Ta4SiC2 in Cmcm, element: Ta by r2SCAN, harmonic -> r2SCAN wavenumber of the lowest Γ-point optical phonon (negative when imaginary) 55 cm⁻¹, highest Γ-point phonon frequency without LO-TO splitting (r2SCAN) 698 cm⁻¹, lowest cell-doubling phonon frequency (r2SCAN, negative if imaginary) 38 cm⁻¹, r2SCAN imaginary soft-mode frequency (most negative value, 0 if none) 0 cm⁻¹, maximum phonon frequency (r2SCAN) 698 cm⁻¹, ⟨ωph⟩ (r2SCAN) 310 cm⁻¹
Sr3Nb2O7 in Cmcm by r2SCAN, harmonic -> r2SCAN wavenumber of the lowest Γ-point optical phonon (negative when imaginary) 49 cm⁻¹, highest Γ-point phonon frequency without LO-TO splitting (r2SCAN) 739 cm⁻¹, lowest cell-doubling phonon frequency (r2SCAN, negative if imaginary) -33 cm⁻¹, r2SCAN imaginary soft-mode frequency (most negative value, 0 if none) -33 cm⁻¹, maximum phonon frequency (r2SCAN) 739 cm⁻¹
Li2ZnS2 in P3m1 by r2SCAN+rVV10, harmonic -> r2SCAN wavenumber of the lowest Γ-point optical phonon (negative when imaginary) 113 cm⁻¹, highest Γ-point phonon frequency without LO-TO splitting (r2SCAN) 461 cm⁻¹, lowest cell-doubling phonon frequency (r2SCAN, negative if imaginary) 24 cm⁻¹, r2SCAN imaginary soft-mode frequency (most negative value, 0 if none) 0 cm⁻¹, maximum phonon frequency (r2SCAN) 497 cm⁻¹, ⟨ωph⟩ (r2SCAN) 251 cm⁻¹
Ti4CN3 in Pm-3m, element: Ti by r2SCAN, harmonic -> r2SCAN wavenumber of the lowest Γ-point optical phonon (negative when imaginary) 278 cm⁻¹, highest Γ-point phonon frequency without LO-TO splitting (r2SCAN) 618 cm⁻¹, lowest cell-doubling phonon frequency (r2SCAN, negative if imaginary) 158 cm⁻¹, r2SCAN imaginary soft-mode frequency (most negative value, 0 if none) 0 cm⁻¹, maximum phonon frequency (r2SCAN) 692 cm⁻¹, ⟨ωph⟩ (r2SCAN) 409 cm⁻¹
HfNi2B2 in I4/mmm by r2SCAN, harmonic -> r2SCAN wavenumber of the lowest Γ-point optical phonon (negative when imaginary) 161 cm⁻¹, highest Γ-point phonon frequency without LO-TO splitting (r2SCAN) 701 cm⁻¹, lowest cell-doubling phonon frequency (r2SCAN, negative if imaginary) 108 cm⁻¹, r2SCAN imaginary soft-mode frequency (most negative value, 0 if none) 0 cm⁻¹, maximum phonon frequency (r2SCAN) 701 cm⁻¹, ⟨ωph⟩ (r2SCAN) 330 cm⁻¹
SrCu2O3 in Cmmm by harmonic phonons (r2SCAN, with PBEsol+U's Born charges) -> r2SCAN wavenumber of the lowest Γ-point optical phonon (negative when imaginary) 123 cm⁻¹, highest Γ-point phonon frequency without LO-TO splitting (r2SCAN) 601 cm⁻¹, lowest cell-doubling phonon frequency (r2SCAN, negative if imaginary) 32 cm⁻¹, r2SCAN imaginary soft-mode frequency (most negative value, 0 if none) 0 cm⁻¹, maximum phonon frequency (r2SCAN) 665 cm⁻¹, ⟨ωph⟩ (r2SCAN) 287 cm⁻¹
HfTi2O in C2/c by r2SCAN, harmonic -> r2SCAN wavenumber of the lowest Γ-point optical phonon (negative when imaginary) 79 cm⁻¹, highest Γ-point phonon frequency without LO-TO splitting (r2SCAN) 486 cm⁻¹, lowest cell-doubling phonon frequency (r2SCAN, negative if imaginary) 55 cm⁻¹, r2SCAN imaginary soft-mode frequency (most negative value, 0 if none) 0 cm⁻¹, maximum phonon frequency (r2SCAN) 486 cm⁻¹, ⟨ωph⟩ (r2SCAN) 256 cm⁻¹
In4SnS4 in Pa-3 by r2SCAN, harmonic -> r2SCAN wavenumber of the lowest Γ-point optical phonon (negative when imaginary) 40 cm⁻¹, highest Γ-point phonon frequency without LO-TO splitting (r2SCAN) 321 cm⁻¹, lowest cell-doubling phonon frequency (r2SCAN, negative if imaginary) 34 cm⁻¹, r2SCAN imaginary soft-mode frequency (most negative value, 0 if none) 0 cm⁻¹, maximum phonon frequency (r2SCAN) 323 cm⁻¹, ⟨ωph⟩ (r2SCAN) 171 cm⁻¹
MgZrN2 in I4_1/amd by r2SCAN, harmonic -> r2SCAN wavenumber of the lowest Γ-point optical phonon (negative when imaginary) 175 cm⁻¹, highest Γ-point phonon frequency without LO-TO splitting (r2SCAN) 557 cm⁻¹, lowest cell-doubling phonon frequency (r2SCAN, negative if imaginary) 104 cm⁻¹, r2SCAN imaginary soft-mode frequency (most negative value, 0 if none) 0 cm⁻¹, maximum phonon frequency (r2SCAN) 731 cm⁻¹, ⟨ωph⟩ (r2SCAN) 366 cm⁻¹
CaAs2O6 in P-31m by r2SCAN, harmonic -> r2SCAN wavenumber of the lowest Γ-point optical phonon (negative when imaginary) 193 cm⁻¹, highest Γ-point phonon frequency without LO-TO splitting (r2SCAN) 758 cm⁻¹, lowest cell-doubling phonon frequency (r2SCAN, negative if imaginary) 79 cm⁻¹, r2SCAN imaginary soft-mode frequency (most negative value, 0 if none) 0 cm⁻¹, maximum phonon frequency (r2SCAN) 786 cm⁻¹, ⟨ωph⟩ (r2SCAN) 436 cm⁻¹
Al2GeSe in I-42d by r2SCAN, harmonic -> r2SCAN wavenumber of the lowest Γ-point optical phonon (negative when imaginary) 94 cm⁻¹, highest Γ-point phonon frequency without LO-TO splitting (r2SCAN) 395 cm⁻¹, lowest cell-doubling phonon frequency (r2SCAN, negative if imaginary) 69 cm⁻¹, r2SCAN imaginary soft-mode frequency (most negative value, 0 if none) 0 cm⁻¹, maximum phonon frequency (r2SCAN) 414 cm⁻¹, ⟨ωph⟩ (r2SCAN) 218 cm⁻¹
Sc3SbTe2 in R-3m, element: Te by r2SCAN+rVV10, harmonic -> r2SCAN wavenumber of the lowest Γ-point optical phonon (negative when imaginary) 98 cm⁻¹, highest Γ-point phonon frequency without LO-TO splitting (r2SCAN) 230 cm⁻¹, lowest cell-doubling phonon frequency (r2SCAN, negative if imaginary) 53 cm⁻¹, r2SCAN imaginary soft-mode frequency (most negative value, 0 if none) 0 cm⁻¹, maximum phonon frequency (r2SCAN) 230 cm⁻¹, ⟨ωph⟩ (r2SCAN) 149 cm⁻¹
V2BC in Cmcm by r2SCAN, harmonic -> r2SCAN wavenumber of the lowest Γ-point optical phonon (negative when imaginary) 180 cm⁻¹, highest Γ-point phonon frequency without LO-TO splitting (r2SCAN) 825 cm⁻¹, lowest cell-doubling phonon frequency (r2SCAN, negative if imaginary) 104 cm⁻¹, r2SCAN imaginary soft-mode frequency (most negative value, 0 if none) 0 cm⁻¹, maximum phonon frequency (r2SCAN) 840 cm⁻¹, ⟨ωph⟩ (r2SCAN) 449 cm⁻¹
Ho2Cu4As5 in I4/mmm by r2SCAN+rVV10, harmonic -> r2SCAN wavenumber of the lowest Γ-point optical phonon (negative when imaginary) 53 cm⁻¹, highest Γ-point phonon frequency without LO-TO splitting (r2SCAN) 227 cm⁻¹, lowest cell-doubling phonon frequency (r2SCAN, negative if imaginary) 31 cm⁻¹, r2SCAN imaginary soft-mode frequency (most negative value, 0 if none) 0 cm⁻¹, maximum phonon frequency (r2SCAN) 244 cm⁻¹, ⟨ωph⟩ (r2SCAN) 140 cm⁻¹
Mg2HgCdSe4 in I-42m by r2SCAN+rVV10, harmonic -> r2SCAN wavenumber of the lowest Γ-point optical phonon (negative when imaginary) 36 cm⁻¹, highest Γ-point phonon frequency without LO-TO splitting (r2SCAN) 283 cm⁻¹, lowest cell-doubling phonon frequency (r2SCAN, negative if imaginary) 25 cm⁻¹, r2SCAN imaginary soft-mode frequency (most negative value, 0 if none) 0 cm⁻¹, maximum phonon frequency (r2SCAN) 317 cm⁻¹, ⟨ωph⟩ (r2SCAN) 153 cm⁻¹
Sr3Zn3Al in Cmcm by r2SCAN, harmonic -> r2SCAN wavenumber of the lowest Γ-point optical phonon (negative when imaginary) 44 cm⁻¹, highest Γ-point phonon frequency without LO-TO splitting (r2SCAN) 251 cm⁻¹, lowest cell-doubling phonon frequency (r2SCAN, negative if imaginary) 23 cm⁻¹, r2SCAN imaginary soft-mode frequency (most negative value, 0 if none) 0 cm⁻¹, maximum phonon frequency (r2SCAN) 251 cm⁻¹, ⟨ωph⟩ (r2SCAN) 110 cm⁻¹